{"formula": "Mo1 N2 V1", "sg": "P6̄m2, #187", "xc": "PBE", "volume per atom [Å3/atom]": 9.4}
{"formula": "Hg2 K4 Li2 S5", "sg": "Imm2, #44", "xc": "r²SCAN+rVV10", "volume per atom [Å3/atom]": 26.8}